Simulation summary

| crystal | system | method | remark | initial-state Ga 1s binding-energy shift (relative to its element's mean in the defect-free film) [eV] | initial-state Ga 1s binding-energy shift (relative to the same atom without the defect) [eV] |
|---|---|---|---|---|---|
| Ga2O3 in the amorphous state | Ga atom (bonded to 3 O and 1 H; to 4 O without the defect; 1.75 Å from the defect) at an O vacancy holding two H (charge 0; as two H on metals; the missing O was bonded to 3 Ga; nearest metals Ga at 1.8 Å, Ga at 1.9 Å, Ga at 2.0 Å, Ga at 2.8 Å and Ga at 3.2 Å) | DFT-r2SCAN | not checked against measurements; a learned potential made the glass; with the core hole its sign may differ | 0.29 | 0.53 |
| a-InGaO (In:Ga = 1:5) | Ga atom (bonded to 4 O; to 5 O without the defect; 3.81 Å from the defect) at an O vacancy (charge +2; the missing O was bonded to 3 Ga; nearest metals Ga at 1.9 Å, Ga at 2.2 Å, Ga at 2.8 Å, Ga at 3.0 Å and Ga at 3.3 Å) | DFT-r2SCAN | not checked against measurements; a learned potential made the glass; includes a lasting rearrangement of the glass; without the cell's charged background, about 0.2 eV higher per unit of positive charge; with the core hole its sign may differ | 0.23 | 0.07 |
| amorphous oxide with a metal composition of In:Ga:Zn = 3:1:1 | Ga atom (bonded to 4 O; 3.48 Å from the defect) at interstitial H (charge +1; as a hydroxyl; nearest metals Zn at 2.4 Å, In at 2.6 Å, In at 2.7 Å, In at 2.8 Å and In at 3.4 Å) | DFT-r2SCAN | not checked against measurements; a learned potential made the glass; without the cell's charged background, about 0.2 eV higher per unit of positive charge; with the core hole its sign may differ | 0.52 | 0.26 |
| amorphous oxide with a metal composition of In:Ga:Zn = 1:4:1 | Ga atom (with a share of the trapped electrons; neighbours O at 1.88, 1.94, 1.96 and 2.03 Å; nearest metal Ga at 2.57 Å; 4.29 Å from the defect) at interstitial H (charge -1; as a hydroxyl; nearest metals Ga at 2.4 Å, In at 2.4 Å, Ga at 2.5 Å, Zn at 2.6 Å and Ga at 2.7 Å) | DFT-r2SCAN | not checked against measurements; a learned potential made the glass; metals trap two of the electrons, and in HSE06 such forms are almost never as stable as charge +1; without the cell's charged background, about 0.2 eV higher per unit of positive charge; with the core hole its sign may differ | 0.60 | 0.34 |
| a-GaZnO (Ga:Zn = 5:1) | Ga atom (neighbours O at 1.80, 1.82 and 1.83 Å; H at 1.58 Å; nearest metal Ga at 3.06 Å; 1.58 Å from the defect) at an O vacancy with one H 4.0 Å away (charge +1; as H on metal; the missing O was bonded to 3 Ga; the metals nearest to the vacant site are Ga at 1.7 Å, Ga at 2.1 Å, Ga at 2.4 Å, Ga at 3.0 Å and Ga at 3.4 Å) | DFT-r2SCAN | not checked against measurements; a learned potential made the glass; includes a lasting rearrangement of the glass; without the cell's charged background, about 0.2 eV higher per unit of positive charge; with the core hole its sign may differ | 0.35 | 0.25 |
| a-InGaO (In:Ga = 2:1) | Ga atom (bonded to 4 O; 3.47 Å from the defect) at an O vacancy (charge +2; the missing O was bonded to 4 In; nearest metals In at 1.8 Å, In at 2.3 Å, In at 2.5 Å, In at 2.8 Å and Ga at 3.5 Å) | DFT-r2SCAN | not checked against measurements; a learned potential made the glass; includes a lasting rearrangement of the glass; without the cell's charged background, about 0.2 eV higher per unit of positive charge; with the core hole its sign may differ | 0.04 | 0.12 |
| a-GaZnO (Ga:Zn = 1:1) | Ga atom (bonded to 4 O; 3.00 Å from the defect) (the lower in shift of 2 such) at interstitial H (charge -1; as a hydroxyl; nearest metals Zn at 2.2 Å, Zn at 2.4 Å, Ga at 2.5 Å, Ga at 3.0 Å and Ga at 3.0 Å) | DFT-r2SCAN | not checked against measurements; a learned potential made the glass; metals trap two of the electrons; includes a lasting rearrangement of the glass; without the cell's charged background, about 0.2 eV higher per unit of positive charge; with the core hole its sign may differ | 0.09 | 0.19 |
| amorphous oxide with a metal composition of In:Ga:Zn = 2:3:1 | Ga atom (bonded to 4 O; 3.30 Å from the defect) at an O vacancy with one H 3.0 Å away (charge -1; as H on metal; the missing O was bonded to 2 Ga and 1 Zn; the metals nearest to the vacant site are Zn at 1.8 Å, In at 2.0 Å, In at 2.5 Å, Ga at 3.3 Å and Ga at 3.5 Å) | DFT-r2SCAN | not checked against measurements; a learned potential made the glass; metals trap two of the electrons, and in HSE06 such forms are almost never as stable as charge +1; includes a lasting rearrangement of the glass; without the cell's charged background, about 0.2 eV higher per unit of positive charge; with the core hole its sign may differ | 0.06 | 0.13 |
| amorphous oxide with a metal composition of In:Ga:Zn = 3:2:1 | Ga atom (bonded to 4 O; 3.81 Å from the defect) at an O vacancy (charge 0; the missing O was bonded to 2 In, 1 Ga and 1 Zn; nearest metals Zn at 1.5 Å, Ga at 1.7 Å, In at 2.2 Å, In at 2.7 Å and In at 3.2 Å) | DFT-r2SCAN | not checked against measurements; a learned potential made the glass; with the core hole its sign may differ | -0.13 | -0.03 |
| amorphous oxide with a metal composition of In:Ga:Zn = 1:3:2 | Ga atom (bonded to 4 O; to 5 O without the defect; 2.38 Å from the defect) at an O vacancy holding one H (charge -1; as H on metal; the missing O was bonded to 2 Ga and 2 Zn; nearest metals Ga at 1.8 Å, Zn at 2.2 Å, Ga at 2.4 Å, Zn at 3.3 Å and Ga at 3.6 Å) | DFT-r2SCAN | not checked against measurements; a learned potential made the glass; metals trap two of the electrons, and in HSE06 such forms are almost never as stable as charge +1; without the cell's charged background, about 0.2 eV higher per unit of positive charge; with the core hole its sign may differ | 0.09 | 0.07 |
| amorphous In-Ga oxide (In:Ga = 1:1) | Ga atom (bonded to 4 O; 3.84 Å from the defect) at interstitial H (charge +1; as a hydroxyl; nearest metals In at 2.5 Å, Ga at 2.7 Å, In at 2.7 Å, In at 2.8 Å and Ga at 2.9 Å) | DFT-r2SCAN | not checked against measurements; a learned potential made the glass; without the cell's charged background, about 0.2 eV higher per unit of positive charge; with the core hole its sign may differ | -0.18 | 0.13 |
| a-InGaO (In:Ga = 1:2) | Ga atom (with a share of the trapped electrons; neighbours O at 1.86, 1.89 and 1.91 Å; nearest metal Ga at 2.67 Å; 1.63 Å from the defect) at an O vacancy (charge 0; the missing O was bonded to 3 Ga; nearest metals Ga at 1.6 Å, Ga at 1.7 Å, Ga at 2.3 Å, Ga at 2.9 Å and Ga at 3.1 Å) | DFT-r2SCAN | not checked against measurements; a learned potential made the glass; with the core hole its sign may differ | 0.20 | 0.05 |